Computed values

YScN2(0 0 1) surface [I41/amd], d_slab = 7.0 Å by HSE → electron affinity 2.4 eV
PdPbF6(11-20) surface [R-3m], d_slab = 3.7 Å by r²SCAN → electron affinity 6.5 eV
TlZnCl3(0 0 1) surface [C2/m], d_slab = 9.7 Å by r²SCAN → electron affinity 2.8 eV
InGaAl3As5 [Cm], (010) surface, 8.1 Å film by r²SCAN → electron affinity 4.0 eV
BaCu2Te2(0 1 0) surface [Pnma], d_slab = 8.8 Å by DFT-LDA → electron affinity 2.7 eV
CdSnBi2(1 1 0) surface [I-42d], d_slab = 7.1 Å by r²SCAN → electron affinity 4.4 eV
Ga5NPAs3(0 1 0) surface [Cm], d_slab = 3.8 Å by HSE → electron affinity 3.2 eV
SrBeAsH(11-20) surface [P3m1], d_slab = 5.9 Å by GGA-PBEsol → electron affinity 3.2 eV
Ta2VO6(11-20) surface [P-31m], d_slab = 5.2 Å by HSE → electron affinity 4.1 eV
SrPbSe2(1 1 0) surface [P4/mmm], d_slab = 9.2 Å by vdW-DF3-opt2 → electron affinity 3.6 eV
CsLiCdO2(0 1 0) surface [P-1], d_slab = 22.5 Å by BLYP+D3(BJ) → electron affinity 1.7 eV
Hf2ZrS3Se3 [P31m], ultrathin sheet, 1L by rVV10 → electron affinity 5.2 eV